Computed values

Task: estimate the optB88-vdW result for Ti incorporated on the Zr sublattice (Ti_Zr) in trigonal Bi2FeHf3Zr3 (P31m, trigonal) (on 1 of 9 sublattice sites) (remark: doubtful: it includes the strain energy of another functional's geometry).
Answer: substitution energy 0.34 eV